Relaxed structures from a DFT study of these cases:
- tetrakis(ethylmethylamido)hafnium adsorbed on a full inhibitor layer of butanethiol (bound by BuSH → C4H9S* + ½ H2; 6.1 per nm²) on bare W(110)
- the reaction Hf(NEtMe)4 → C12H31HfN4* + H* (by C-H scission; Hf(NEtMe)4 = tetrakis(ethylmethylamido)hafnium) at a full inhibitor layer of butanethiol (bound by BuSH → C4H9S* + ½ H2; 6.1 per nm²) on bare W(110)
- the reaction [C4H9S]* + Hf(NEtMe)4 → NEtMe* + [C4H9S]Hf(NEtMe)3 (Hf(NEtMe)4 = tetrakis(ethylmethylamido)hafnium) at a full inhibitor layer of butanethiol (bound by BuSH → C4H9S* + ½ H2; 6.1 per nm²) on bare W(110)
- the reaction Hf(NEtMe)4 → Hf(NEtMe)3* + NEtMe* (Hf(NEtMe)4 = tetrakis(ethylmethylamido)hafnium) at a full inhibitor layer of butanethiol (bound by BuSH → C4H9S* + ½ H2; 6.1 per nm²) on bare W(110)
- tetrakis(ethylmethylamido)hafnium adsorbed on a full inhibitor layer of butanethiol (bound by BuSH → C4H9S* + ½ H2; 6.1 per nm²), less one molecule per cell, on bare W(110)
- the reaction Hf(NEtMe)4 → C12H31HfN4* + H* (by C-H scission; Hf(NEtMe)4 = tetrakis(ethylmethylamido)hafnium) at a full inhibitor layer of butanethiol (bound by BuSH → C4H9S* + ½ H2; 6.1 per nm²), less one molecule per cell, on bare W(110)
- the reaction Hf(NEtMe)4 → Hf(NEtMe)3* + NEtMe* (Hf(NEtMe)4 = tetrakis(ethylmethylamido)hafnium) at a full inhibitor layer of butanethiol (bound by BuSH → C4H9S* + ½ H2; 6.1 per nm²), less one molecule per cell, on bare W(110)
- the reaction [C4H9S]* + Hf(NEtMe)4 → NEtMe* + [C4H9S]Hf(NEtMe)3 (Hf(NEtMe)4 = tetrakis(ethylmethylamido)hafnium) at a full inhibitor layer of butanethiol (bound by BuSH → C4H9S* + ½ H2; 6.1 per nm²), less one molecule per cell, on bare W(110)

They can include metastable forms and reference structures, such as a clean host or a free molecule. Learned potentials proposed many of the starting structures, and made any amorphous part.

A slab (C48H113HfN4S9W84), relaxed in r2SCAN+rVV10 with the first 42 atoms held:
259
Lattice="12.9382 0 0 -5.9863 11.47 0 0 0 35" pbc="T T F"
W 3.862 0.273 6
W 11.586 0.819 6
W 6.373 1.365 6
W 1.159 1.912 6
W 8.883 2.458 6
W 3.669 3.004 6
W -1.545 3.55 6
W 6.179 4.096 6
W 0.965 4.643 6
W 8.69 5.189 6
W 3.476 5.735 6
W -1.738 6.281 6
W 5.986 6.827 6
W 0.772 7.374 6
W 8.497 7.92 6
W 3.283 8.466 6
W -1.931 9.012 6
W 5.793 9.558 6
W 0.579 10.104 6
W -4.635 10.651 6
W 3.09 11.197 6
W 0 0 8.235
W 7.724 0.546 8.235
W 2.51 1.092 8.235
W 10.235 1.639 8.235
W 5.021 2.185 8.235
W -0.193 2.731 8.235
W 7.531 3.277 8.235
W 2.317 3.823 8.235
W 10.042 4.37 8.235
W 4.828 4.916 8.235
W -0.386 5.462 8.235
W 7.338 6.008 8.235
W 2.124 6.554 8.235
W -3.09 7.101 8.235
W 4.635 7.647 8.235
W -0.579 8.193 8.235
W 7.145 8.739 8.235
W 1.931 9.285 8.235
W -3.283 9.832 8.235
W 4.441 10.378 8.235
W -0.772 10.924 8.235
W 3.858 0.275 10.45
W 8.878 2.466 10.449
W 3.684 2.998 10.444
W -4.624 10.651 10.445
W 11.588 0.819 10.484
W 6.383 1.354 10.453
W 1.164 1.912 10.494
W -1.545 3.557 10.499
W 6.171 4.102 10.458
W 0.971 4.639 10.493
W 8.692 5.186 10.458
W 3.471 5.739 10.504
W -1.75 6.287 10.453
W 5.988 6.829 10.476
W 0.752 7.362 10.484
W 8.489 7.92 10.455
W 3.276 8.449 10.473
W -1.925 9.011 10.452
W 5.793 9.562 10.495
W 0.577 10.098 10.466
W 3.103 11.205 10.491
W 7.712 0.55 12.62
W 2.517 1.099 12.621
W 5.018 2.167 12.637
W -0.206 2.708 12.611
W 7.523 3.266 12.629
W 10.037 4.367 12.629
W 4.852 4.9 12.626
W -3.098 7.097 12.625
W -0.592 8.203 12.635
W 7.158 8.744 12.611
W -3.278 9.821 12.63
W 4.39 10.29 12.629
W -0.789 10.925 12.644
W 2.348 3.785 12.74
W 7.339 5.995 12.657
W 2.118 6.605 12.678
W 1.886 9.289 12.666
W 10.199 1.637 12.769
W -0.427 5.479 12.779
W 4.636 7.612 12.8
W -5.965 11.435 12.759
S 11.245 0.234 14.438
S 9.054 3.057 14.524
S 4.244 3.439 14.549
S 0.667 4.103 14.453
S -1.563 6.878 14.522
S 6.577 7.357 14.534
S 0.796 10.629 14.486
S -4.146 11.098 14.511
S 3.336 6.8 14.757
H 3.694 0.575 15.724
H 6.906 1.23 15.734
H 2.48 8.887 15.715
H 6.228 3.987 15.795
H 9.118 5.111 15.793
H 8.476 8.185 15.77
H -1.397 8.914 15.808
H 10.642 4.214 15.947
C 7.277 0.224 15.954
H 8.371 0.244 15.95
C 2.628 0.514 15.963
H 2.22 1.529 15.969
C 5.167 4.12 16.03
C 9.552 4.126 15.988
C -1.014 7.906 15.994
H 0.079 7.938 15.955
C 3.223 8.15 16.027
C 7.403 8.186 15.985
H 4.204 8.635 16.011
H 7.053 9.222 15.982
C 11.655 0.857 16.142
H -0.199 0.985 16.122
H 4.938 5.188 16.059
H 11.19 1.843 16.181
C 1.056 4.693 16.181
H 2.143 4.788 16.186
H 0.626 5.695 16.216
H 0.975 2.817 17.236
H 7.416 6.424 17.209
H -2.639 7.273 17.242
H -3.194 10.227 17.183
H 5.68 10.453 17.202
H -0.373 11.127 17.185
C 0.723 11.123 17.238
C -3.641 11.228 17.245
H 4.138 11.285 17.24
H 5.069 2.361 17.259
H 3.627 3.349 17.307
C 4.723 3.401 17.287
H 7.965 3.446 17.261
C 9.059 3.508 17.283
H -0.533 3.713 17.261
C 0.555 3.826 17.314
C -1.543 7.306 17.282
H 5.955 7.378 17.348
C 7.046 7.457 17.264
H 1.015 10.069 17.328
H -4.721 11.064 17.346
C 5.221 11.445 17.286
H 9.412 2.472 17.36
H -1.218 6.262 17.367
C 2.93 7.544 17.391
H 3.484 6.601 17.495
H 1.87 7.271 17.459
H 3.945 0.625 18.393
H 6.845 1.46 18.405
H 9.141 5.32 18.446
H -4.247 8.226 18.422
H -1.438 9.118 18.441
C 7.173 0.416 18.476
C 2.863 0.483 18.482
H 8.27 0.454 18.483
H 2.437 1.493 18.511
C 9.509 4.29 18.516
H 10.602 4.368 18.512
C -1.092 8.081 18.517
H 0.003 8.136 18.524
C 7.603 8.138 18.509
H 4.373 8.683 18.495
H 2.788 9.417 18.454
C 11.59 0.618 18.619
H -0.261 0.76 18.644
C 5.202 4.078 18.569
H 6.294 4.166 18.554
H 4.824 5.107 18.593
C 3.302 8.455 18.555
H 7.228 9.167 18.56
H 11.162 1.626 18.661
C 0.95 4.448 18.656
H 2.04 4.563 18.687
H 0.546 5.466 18.707
H 7.554 6.343 19.718
H 5.156 2.316 19.841
C 4.753 3.332 19.82
C 9.047 3.658 19.824
C 7.236 7.388 19.779
C -1.58 7.46 19.82
H -3.019 10.213 19.773
H 5.592 10.287 19.836
C -3.445 11.22 19.776
H -0.403 11.227 19.804
C 0.69 11.268 19.777
C 5.161 11.292 19.838
H 0.898 2.64 19.862
H 9.43 2.638 19.925
H 3.663 3.25 19.856
H -0.61 3.553 19.875
H 7.956 3.601 19.876
C 0.479 3.65 19.864
H -1.212 6.435 19.93
H -2.672 7.417 19.858
H 6.151 7.385 19.928
C 2.983 7.834 19.908
H 1.056 10.243 19.889
H -4.525 11.112 19.913
H 4.073 11.18 19.867
H 3.511 6.884 20.037
H 1.913 7.626 20.005
H 2.936 0.276 20.649
H 7.01 0.37 20.646
H 5.078 3.838 20.73
H 9.393 4.232 20.687
H 7.693 7.822 20.672
H -1.24 8.029 20.688
H 3.272 8.49 20.733
H 11.46 0.312 20.763
H 0.779 4.134 20.796
H 6.082 5.619 21.641
H 7.18 9.75 21.637
H -3.426 9.265 21.907
H 7.752 5.726 22.191
H -2.362 5.895 22.191
H 5.452 8.107 22.348
H 6.854 4.232 22.445
H -1.597 4.327 22.504
C 6.761 5.327 22.457
H 4.839 9.763 22.477
C 6.976 9.602 22.71
C 5.569 9.056 22.875
C -1.918 5.264 22.965
C -3.618 9.26 22.991
H 4.29 5.982 23.237
H 7.034 10.61 23.158
H 4.79 3.534 23.297
H -1.027 5.771 23.339
N 7.995 8.751 23.295
H -3.491 10.296 23.343
H -2.847 8.646 23.459
H 9.155 4.458 23.667
N 6.324 5.857 23.733
H 5.324 8.887 23.93
C 4.937 5.578 24.037
C 10.008 5.008 24.081
C 4.62 4.095 24.218
H 3.573 3.96 24.498
Hf 7.704 7.13 24.514
N 9.52 6.22 24.715
H 10.458 4.346 24.838
H 5.246 3.659 24.999
H 4.674 6.12 24.951
H -1.547 7.181 25.087
C -2.447 6.826 25.607
H 6.962 9.916 25.596
H -2.885 7.692 26.115
N 7.037 7.929 26.278
H -2.119 6.12 26.386
H 6.484 5.25 26.517
C 6.769 9.337 26.501
H 5.724 9.509 26.801
H 8.152 5.513 27.045
C 7.104 5.682 27.308
H 7.404 9.747 27.302
C 6.813 7.162 27.489
H 5.769 7.29 27.821
H 6.896 5.132 28.227
H 7.437 7.558 28.307

A slab (C48H113HfN4S9W84), relaxed in r2SCAN+rVV10 with the first 42 atoms held:
259
Lattice="12.9382 0 0 -5.9863 11.47 0 0 0 35" pbc="T T F"
W 3.862 0.273 6
W 11.586 0.819 6
W 6.373 1.365 6
W 1.159 1.912 6
W 8.883 2.458 6
W 3.669 3.004 6
W -1.545 3.55 6
W 6.179 4.096 6
W 0.965 4.643 6
W 8.69 5.189 6
W 3.476 5.735 6
W -1.738 6.281 6
W 5.986 6.827 6
W 0.772 7.374 6
W 8.497 7.92 6
W 3.283 8.466 6
W -1.931 9.012 6
W 5.793 9.558 6
W 0.579 10.104 6
W -4.635 10.651 6
W 3.09 11.197 6
W 0 0 8.235
W 7.724 0.546 8.235
W 2.51 1.092 8.235
W 10.235 1.639 8.235
W 5.021 2.185 8.235
W -0.193 2.731 8.235
W 7.531 3.277 8.235
W 2.317 3.823 8.235
W 10.042 4.37 8.235
W 4.828 4.916 8.235
W -0.386 5.462 8.235
W 7.338 6.008 8.235
W 2.124 6.554 8.235
W -3.09 7.101 8.235
W 4.635 7.647 8.235
W -0.579 8.193 8.235
W 7.145 8.739 8.235
W 1.931 9.285 8.235
W -3.283 9.832 8.235
W 4.441 10.378 8.235
W -0.772 10.924 8.235
W 3.685 3.001 10.44
W 3.857 0.269 10.452
W 11.585 0.807 10.473
W 6.38 1.356 10.452
W 1.157 1.915 10.487
W 8.884 2.452 10.465
W -1.531 3.561 10.491
W 6.173 4.1 10.455
W 0.976 4.642 10.489
W 8.693 5.179 10.458
W 3.473 5.738 10.492
W -1.747 6.287 10.454
W 5.992 6.829 10.469
W 0.754 7.365 10.482
W 8.485 7.921 10.462
W 3.285 8.454 10.474
W -1.93 9.01 10.459
W 5.79 9.568 10.492
W 0.575 10.099 10.47
W -4.638 10.654 10.48
W 3.085 11.194 10.465
W 7.716 0.554 12.627
W 2.524 1.104 12.609
W 5.02 2.17 12.639
W -0.236 2.65 12.638
W 7.523 3.27 12.639
W 10.03 4.365 12.624
W 4.846 4.912 12.63
W -3.09 7.088 12.623
W -0.587 8.194 12.644
W 7.152 8.716 12.635
W -0.777 10.923 12.641
W 10.202 1.639 12.663
W 2.344 3.787 12.699
W 7.332 5.995 12.667
W 2.128 6.607 12.681
W 4.62 7.627 12.725
W 1.905 9.297 12.655
W -3.282 9.819 12.658
W 4.42 10.378 12.669
W -0.413 5.473 12.763
W 6.956 11.443 12.785
S 0.675 4.066 14.416
S 9.099 2.947 14.486
S -1.551 6.841 14.522
S 0.831 10.6 14.481
S -4.016 11.185 14.531
S 4.286 3.459 14.559
S 6.726 7.312 14.618
S 3.411 6.781 14.73
S 5.683 10.54 14.731
H 3.919 0.43 15.747
H 10.799 1.133 15.728
H 7.022 1.16 15.788
H 6.328 3.936 15.751
H 9.19 4.997 15.77
H 8.812 7.666 15.809
H 2.571 8.841 15.751
H -1.385 8.852 15.845
H 8.467 0.129 15.935
H 10.706 4.073 15.905
H 0.122 7.914 15.909
C 7.374 0.139 15.967
C 11.563 0.408 16.014
C 2.851 0.48 15.981
H -0.404 0.912 15.99
H 2.556 1.532 15.996
C 9.615 4.005 15.954
C 5.277 4.09 16.014
C -0.967 7.852 15.994
C 7.772 7.91 16.037
C 3.302 8.084 16.046
H 7.655 8.997 16.05
C 1.084 4.596 16.148
H 2.17 4.71 16.131
H 5.077 5.163 16.062
H 4.292 8.551 16.057
H 0.639 5.588 16.228
H 1.064 2.683 17.14
H 5.177 2.321 17.232
H 8.034 3.331 17.237
C 9.128 3.385 17.249
H -0.461 3.543 17.228
H -3.14 10.196 17.226
H -0.261 11.022 17.211
C 0.836 11.02 17.25
H 9.479 2.349 17.313
H 3.748 3.325 17.304
C 4.844 3.366 17.272
C 0.625 3.68 17.261
H 7.467 6.196 17.304
H -2.516 7.133 17.293
C -1.424 7.215 17.293
H 6.154 7.35 17.321
C 7.249 7.273 17.312
H 1.132 9.968 17.325
H -4.6 11.158 17.338
C -3.507 11.23 17.262
H -1.051 6.187 17.356
H 1.93 7.155 17.432
C 2.991 7.43 17.384
H 5.909 10.303 17.432
H 4.271 10.909 17.426
C 5.318 11.227 17.363
H 3.545 6.484 17.458
H 4.113 0.56 18.409
H 6.98 1.352 18.419
H 9.217 5.187 18.429
C 7.298 0.305 18.489
H 8.394 0.33 18.495
C 3.025 0.471 18.494
C 11.659 0.647 18.548
H -0.217 0.909 18.484
H 2.649 1.5 18.507
H 11.117 1.596 18.481
H 6.434 4.095 18.536
C 9.593 4.159 18.482
H 10.686 4.242 18.463
C -0.964 8.001 18.518
H 0.126 8.119 18.48
H 4.422 8.539 18.539
H -1.373 9.017 18.471
H 2.829 9.254 18.531
C 5.341 4.024 18.555
C 1.043 4.281 18.607
H 2.134 4.394 18.621
H 4.981 5.06 18.59
H -4.056 7.864 18.6
C 7.788 7.904 18.592
C 3.355 8.295 18.587
H 7.531 8.971 18.601
H 0.645 5.3 18.674
H 5.267 2.248 19.806
H 1.011 2.469 19.811
C 4.889 3.274 19.802
H -0.497 3.379 19.849
C 0.592 3.478 19.82
C 9.153 3.513 19.791
H 7.476 6.157 19.845
C 7.225 7.223 19.832
C -1.356 7.338 19.833
H 6.133 7.295 19.843
H -2.924 10.22 19.804
H -0.288 11.135 19.816
C -3.321 11.238 19.792
C 0.805 11.164 19.79
H 9.55 2.498 19.885
H 3.798 3.22 19.853
H 8.064 3.442 19.854
H -0.933 6.333 19.905
H -2.441 7.242 19.928
C 3.042 7.607 19.91
H 1.161 10.137 19.907
H -4.407 11.164 19.916
C 5.389 11.446 19.885
H 3.568 6.65 19.985
H 1.972 7.399 20.006
H 5.926 10.496 19.965
H 4.323 11.225 19.999
H 3.066 0.293 20.663
H 7.13 0.266 20.657
H 11.68 0.603 20.727
H 5.239 3.76 20.714
H 0.91 3.961 20.747
H 9.497 4.087 20.655
H -0.997 7.912 20.69
H 7.594 7.659 20.763
H 3.343 8.219 20.764
H 5.56 5.746 21.546
H -3.874 9.146 21.493
H 6.692 9.511 22.122
H 6.992 3.848 22.192
H -0.957 5.397 22.168
H 9.582 5.712 22.535
H 3.276 5.982 22.481
C -3.625 8.94 22.544
C 5.436 6.033 22.602
H 5.448 7.13 22.611
H -2.875 8.146 22.553
H -3.143 9.843 22.944
H 3.982 4.466 23.032
H -4.877 11.375 23.038
C 4.073 5.552 23.092
C 6.793 4.124 23.239
C -1.296 5.712 23.157
H -1.168 6.794 23.239
C 7.031 9.461 23.173
H 10.104 4.216 23.296
N 8.146 8.536 23.296
C -2.754 5.315 23.372
N 6.564 5.55 23.383
H 12.391 0.013 23.628
H 5.942 3.521 23.581
H 6.184 9.06 23.748
C -5.623 10.88 23.662
H 7.66 3.82 23.83
H -0.648 5.239 23.896
H 3.91 5.85 24.13
Hf 7.865 6.795 24.339
N 9.599 5.779 24.62
H -5.256 10.866 24.69
H 10.316 4.158 25.771
C -2.692 5.257 25.803
H -1.673 5.643 25.935
H 5.445 5.937 26.127
N 7.048 7.245 26.147
H -4.52 8.833 26.279
H 9.672 5.532 26.689
C 5.895 6.662 26.81
C 7.611 8.378 26.863
H 5.136 7.441 26.994
H 6.856 9.159 27.043
H 8.038 8.099 27.835
H 6.963 5.184 27.976
C 6.217 5.966 28.131
H 5.319 5.507 28.549
H 6.606 6.664 28.873

A slab (C36H81S9W84), relaxed in r2SCAN+rVV10 with the first 42 atoms held:
210
Lattice="12.9382 0 0 -5.9863 11.47 0 0 0 27.5" pbc="T T F"
W 3.862 0.273 6
W 11.586 0.819 6
W 6.373 1.365 6
W 1.159 1.912 6
W 8.883 2.458 6
W 3.669 3.004 6
W -1.545 3.55 6
W 6.179 4.096 6
W 0.965 4.643 6
W 8.69 5.189 6
W 3.476 5.735 6
W -1.738 6.281 6
W 5.986 6.827 6
W 0.772 7.374 6
W 8.497 7.92 6
W 3.283 8.466 6
W -1.931 9.012 6
W 5.793 9.558 6
W 0.579 10.104 6
W -4.635 10.651 6
W 3.09 11.197 6
W 0 0 8.235
W 7.724 0.546 8.235
W 2.51 1.092 8.235
W 10.235 1.639 8.235
W 5.021 2.185 8.235
W -0.193 2.731 8.235
W 7.531 3.277 8.235
W 2.317 3.823 8.235
W 10.042 4.37 8.235
W 4.828 4.916 8.235
W -0.386 5.462 8.235
W 7.338 6.008 8.235
W 2.124 6.554 8.235
W -3.09 7.101 8.235
W 4.635 7.647 8.235
W -0.579 8.193 8.235
W 7.145 8.739 8.235
W 1.931 9.285 8.235
W -3.283 9.832 8.235
W 4.441 10.378 8.235
W -0.772 10.924 8.235
W 3.686 3 10.44
W 3.856 0.27 10.452
W 11.585 0.807 10.474
W 6.38 1.356 10.453
W 1.157 1.914 10.486
W 8.884 2.452 10.467
W -1.53 3.56 10.49
W 6.172 4.099 10.456
W 0.976 4.642 10.489
W 8.693 5.179 10.458
W 3.473 5.739 10.491
W -1.746 6.288 10.454
W 5.991 6.828 10.469
W 0.754 7.364 10.481
W 8.485 7.922 10.462
W 3.285 8.454 10.472
W -1.931 9.011 10.46
W 5.79 9.567 10.492
W 0.575 10.098 10.469
W -4.637 10.655 10.481
W 3.084 11.193 10.465
W 7.714 0.553 12.628
W 2.525 1.104 12.613
W 5.02 2.171 12.644
W -0.237 2.65 12.638
W 7.523 3.268 12.64
W 10.032 4.366 12.622
W 4.845 4.909 12.632
W -3.09 7.088 12.624
W -0.588 8.194 12.644
W 7.152 8.718 12.635
W -0.779 10.922 12.641
W 10.201 1.639 12.662
W 2.344 3.787 12.695
W 7.333 5.995 12.666
W 2.128 6.607 12.679
W 4.621 7.625 12.724
W 1.905 9.295 12.652
W -3.283 9.821 12.66
W 4.419 10.379 12.668
W -0.412 5.472 12.764
W 6.956 11.445 12.782
S 0.678 4.062 14.413
S 9.106 2.962 14.485
S -1.545 6.848 14.52
S 0.821 10.583 14.479
S -4.001 11.192 14.544
S 4.296 3.458 14.572
S 6.722 7.311 14.618
S 3.409 6.778 14.727
S 5.685 10.539 14.726
H 10.799 1.132 15.718
H 6.36 3.937 15.729
H 2.569 8.839 15.741
H 3.948 0.405 15.763
H 7.019 1.148 15.776
H 9.176 5.001 15.783
H 8.813 7.69 15.795
H 8.463 0.114 15.926
H 10.702 4.092 15.911
H 0.118 7.903 15.93
H -1.388 8.843 15.864
C 7.369 0.128 15.96
C 11.558 0.404 16.011
C 2.881 0.474 15.997
H -0.408 0.904 15.997
H 2.604 1.531 16.01
C 9.612 4.012 15.958
C 5.314 4.11 16
H 5.129 5.186 16.023
C -0.972 7.841 16.007
C 7.772 7.935 16.022
C 3.295 8.081 16.042
H 7.655 9.022 16.014
C 1.082 4.582 16.147
H 2.168 4.696 16.134
H 4.285 8.545 16.061
H 0.636 5.573 16.232
H 1.064 2.664 17.128
H 8.037 3.307 17.233
C 9.131 3.376 17.248
H -0.465 3.517 17.212
H -3.143 10.191 17.242
H -0.264 11.02 17.21
C 0.832 11.015 17.246
H 9.494 2.343 17.303
H 5.222 2.387 17.29
H 3.8 3.404 17.347
C 4.896 3.435 17.292
C 0.62 3.658 17.252
H 7.501 6.257 17.344
H -2.53 7.106 17.286
C -1.438 7.194 17.297
C 7.264 7.328 17.317
H 6.167 7.389 17.332
H 1.126 9.962 17.324
H -4.588 11.175 17.344
C -3.493 11.23 17.278
H -1.061 6.166 17.358
H 1.907 7.161 17.418
C 2.97 7.427 17.377
H 5.88 10.291 17.425
H 4.247 10.911 17.409
C 5.297 11.22 17.355
H 3.515 6.476 17.452
H 6.98 1.35 18.408
H 9.202 5.17 18.438
C 7.3 0.304 18.48
H 8.396 0.331 18.479
C 3.037 0.455 18.522
H 4.128 0.514 18.46
C 11.635 0.635 18.544
H -0.237 0.883 18.492
H 2.688 1.494 18.531
H 11.107 1.591 18.469
C 9.585 4.144 18.487
C 5.429 4.151 18.53
H 6.519 4.229 18.47
H 10.677 4.237 18.469
H 5.062 5.184 18.527
H -4.034 8.02 18.537
C -0.994 7.974 18.532
H 0.096 8.089 18.511
H 4.404 8.516 18.547
H -1.399 8.992 18.481
H 7.516 9.077 18.536
H 2.822 9.254 18.518
C 1.028 4.252 18.603
H 2.117 4.371 18.624
C 7.809 8.021 18.561
C 3.332 8.287 18.583
H 0.623 5.269 18.676
H 1.005 2.434 19.796
H -0.514 3.325 19.822
C 0.573 3.438 19.807
C 5.027 3.464 19.829
C 9.148 3.489 19.791
C -1.414 7.311 19.838
H -2.999 10.2 19.842
H -0.275 11.145 19.825
C -3.362 11.232 19.814
C 0.817 11.167 19.787
H 5.414 2.442 19.87
H 9.549 2.476 19.877
H 3.939 3.404 19.922
H 8.06 3.413 19.853
H -0.988 6.307 19.925
H 7.625 6.332 19.915
H -2.5 7.208 19.901
H 6.224 7.401 19.906
C 7.317 7.38 19.852
C 2.991 7.608 19.902
H 1.168 10.138 19.901
H -4.451 11.197 19.91
C 5.339 11.443 19.88
H 3.511 6.649 19.994
H 1.919 7.404 19.976
H 5.872 10.492 19.977
H 4.271 11.226 19.973
H 7.156 0.268 20.649
H 3.021 0.28 20.69
H 11.614 0.606 20.722
H 0.874 3.918 20.74
H 5.408 4.001 20.7
H 9.492 4.059 20.658
H -1.083 7.89 20.702
H 7.704 7.896 20.733
H 3.274 8.224 20.759

A slab (C44H104HfN4S8W84), relaxed in r2SCAN+rVV10 with the first 42 atoms held:
245
Lattice="12.9382 0 0 -5.9863 11.47 0 0 0 35" pbc="T T F"
W 3.862 0.273 6
W 11.586 0.819 6
W 6.373 1.365 6
W 1.159 1.912 6
W 8.883 2.458 6
W 3.669 3.004 6
W -1.545 3.55 6
W 6.179 4.096 6
W 0.965 4.643 6
W 8.69 5.189 6
W 3.476 5.735 6
W -1.738 6.281 6
W 5.986 6.827 6
W 0.772 7.374 6
W 8.497 7.92 6
W 3.283 8.466 6
W -1.931 9.012 6
W 5.793 9.558 6
W 0.579 10.104 6
W -4.635 10.651 6
W 3.09 11.197 6
W 0 0 8.235
W 7.724 0.546 8.235
W 2.51 1.092 8.235
W 10.235 1.639 8.235
W 5.021 2.185 8.235
W -0.193 2.731 8.235
W 7.531 3.277 8.235
W 2.317 3.823 8.235
W 10.042 4.37 8.235
W 4.828 4.916 8.235
W -0.386 5.462 8.235
W 7.338 6.008 8.235
W 2.124 6.554 8.235
W -3.09 7.101 8.235
W 4.635 7.647 8.235
W -0.579 8.193 8.235
W 7.145 8.739 8.235
W 1.931 9.285 8.235
W -3.283 9.832 8.235
W 4.441 10.378 8.235
W -0.772 10.924 8.235
W 3.857 0.273 10.454
W 11.584 0.815 10.485
W 6.377 1.356 10.456
W 1.166 1.913 10.492
W 8.883 2.463 10.466
W 3.684 3.001 10.453
W -1.547 3.557 10.492
W 6.171 4.102 10.458
W 0.958 4.63 10.48
W 8.692 5.185 10.454
W 3.466 5.728 10.496
W -1.747 6.293 10.453
W 5.982 6.826 10.466
W 0.772 7.361 10.496
W 8.486 7.919 10.457
W 3.279 8.46 10.456
W -1.923 9.007 10.458
W 5.798 9.567 10.486
W 0.58 10.1 10.466
W -4.63 10.653 10.466
W 3.095 11.206 10.487
W 7.711 0.553 12.615
W 2.515 1.082 12.621
W 5.018 2.17 12.639
W -0.225 2.678 12.614
W 7.512 3.27 12.64
W 10.03 4.369 12.621
W 4.827 4.926 12.646
W 7.336 5.997 12.65
W 2.164 6.619 12.62
W -3.103 7.091 12.638
W -0.57 8.198 12.646
W 7.157 8.732 12.616
W -3.282 9.813 12.642
W 4.416 10.336 12.628
W -0.783 10.917 12.648
W 4.631 7.625 12.69
W 1.913 9.272 12.69
W 10.209 1.629 12.778
W 2.346 3.801 12.76
W -0.419 5.477 12.761
W 6.955 11.443 12.778
S 0.608 4.049 14.401
S 11.174 0.137 14.524
S 9.055 3.128 14.534
S 4.127 3.45 14.523
S -1.551 6.897 14.515
S 6.383 7.277 14.492
S 0.788 10.654 14.49
S -4.115 11.118 14.539
H 6.64 1.261 15.696
H 8.28 8.099 15.72
H 3.789 0.441 15.769
H 5.896 4.504 15.783
H 8.872 5.185 15.78
H -1.434 8.928 15.815
H 4.593 8.963 15.787
H 3.119 9.862 15.781
C 7.155 0.326 15.936
H 8.231 0.514 15.923
H 6.886 9.17 15.945
C 2.718 0.485 15.989
H 2.409 1.533 15.976
C 9.409 4.255 15.99
C 4.829 4.387 15.992
H 10.481 4.468 15.974
H 4.36 5.374 15.973
C -1.055 7.921 16.009
H 0.038 7.951 16.005
C 7.212 8.128 15.953
C 0.762 4.283 16.227
C 4.053 9.739 16.338
C 4.838 11.029 16.291
H 1.836 4.329 16.421
H 0.323 5.262 16.431
H 0.517 2.207 16.725
H -0.974 3.118 16.716
H 10.297 0.397 16.757
H 5.826 10.947 16.756
C 0.082 3.174 17.001
H 3.498 7.17 17.141
H 2.009 8.093 17.124
H 5.036 2.644 17.227
H 7.881 3.408 17.231
H 7.243 6.388 17.206
H -2.722 7.287 17.199
C 6.864 7.417 17.245
H -3.292 10.211 17.235
H -0.387 11.044 17.207
C 0.702 11.175 17.236
H 9.42 2.581 17.333
C 4.562 3.632 17.279
C 8.965 3.578 17.271
H -1.318 6.258 17.344
C -1.627 7.307 17.27
H 5.776 7.331 17.336
H 1.122 10.168 17.337
H -4.742 11.187 17.35
C -3.648 11.249 17.275
H 3.488 3.44 17.384
C 2.939 7.941 17.679
C 3.74 9.238 17.745
H 4.669 9.078 18.306
H 3.179 9.998 18.302
H 3.969 0.592 18.425
H 6.644 1.54 18.367
H 6.137 4.545 18.426
H 8.921 5.387 18.438
H 8.51 8.203 18.391
C 2.885 0.471 18.52
C 7.076 0.537 18.455
H 8.164 0.683 18.459
C 0.204 3.394 18.505
C 5.057 4.385 18.511
C 9.326 4.372 18.521
H 4.607 5.384 18.526
C -1.201 8.04 18.538
C 7.42 8.125 18.477
H -1.537 9.082 18.487
H 7.051 9.158 18.496
H 2.478 1.487 18.57
H 10.414 4.492 18.564
H -0.106 8.081 18.581
H 2.689 7.557 18.67
H 1.264 3.445 18.782
H -0.221 4.371 18.763
H 11.39 2.235 19.018
H -0.043 1.322 19.097
C -0.493 2.299 19.296
H 5.181 2.659 19.829
H 7.739 3.639 19.815
C 4.737 3.659 19.812
C 8.83 3.718 19.804
H 7.388 6.383 19.776
H -2.834 7.317 19.778
C -1.742 7.372 19.796
C 7.046 7.422 19.776
H -2.988 10.191 19.804
C -3.433 11.19 19.803
H -0.43 11.196 19.773
C 0.651 11.356 19.758
H 9.228 2.705 19.909
H 3.657 3.537 19.936
H -1.366 6.348 19.885
H 5.961 7.408 19.915
H 1.129 10.381 19.892
H -4.513 11.063 19.916
H 4.666 10.869 20.201
H -0.439 2.483 20.371
H 6.892 0.495 20.629
H 7.488 7.918 20.643
H 1.283 8.147 20.65
H 2.919 0.25 20.686
H 5.114 4.205 20.679
H 9.133 4.287 20.686
H -1.448 7.91 20.698
H 9.201 0.114 20.911
H 3.384 6.809 20.867
H 3.737 8.544 20.858
H 10.74 0.966 21.03
C 4.293 11.441 21.068
C 3.253 7.742 21.42
C 1.776 8.031 21.632
H 6.179 9.653 21.608
H 0.014 0.553 21.688
H -0.395 9.621 21.682
H 6.477 2.17 22.125
H 1.296 7.151 22.095
N 4.539 10.745 22.316
H 3.779 7.637 22.374
H 7.259 3.719 22.476
N 1.535 9.199 22.454
C 5.906 10.29 22.467
H 8.948 1.95 22.632
C 0.112 9.42 22.637
C 6.932 11.413 22.592
H -5.006 11.003 22.748
C 6.973 2.755 22.903
H -0.379 8.544 23.09
H -0.071 10.281 23.285
H -0.262 0.598 23.432
C 8.202 2.019 23.432
H 5.956 9.65 23.355
Hf 2.875 10.4 23.428
H 6.247 2.947 23.695
N 7.933 0.682 23.929
H 8.662 2.63 24.229
H 2.34 7.582 24.527
H 6 0.927 24.805
C 7.034 0.666 25.067
N 3.38 9.32 25.092
H 5.223 11.354 25.081
C 2.955 7.956 25.347
H 3.816 7.28 25.466
H 1.023 11.139 25.521
H 9.774 0.472 25.93
H 7.361 1.37 25.85
C 4.635 11.256 25.997
C 4.172 9.823 26.2
H 2.361 7.883 26.272
H 5.053 9.175 26.347
H 11.25 0.107 26.829
H 3.594 9.756 27.138
